An N atom (bonded to 3 Si at 1.69 to 1.78 Å; 4.3 Å from the defect's centre; 1.7 Å into the amorphous Si2N2O from the interface) at an N vacancy (charge +1; 0.7 Å into the amorphous Si2N2O from the interface) in a stack of Si(001) with an overlayer of Si2N2O was studied in PBEsol ΔSCF on HSE06 geometries (remark: atoms' shifts narrowly missed their lab check; one small model of the interface; atoms move off their sites), where its final-state (screening) part of the N 1s shift (relative to the same atom without the defect) equals -0.17 eV.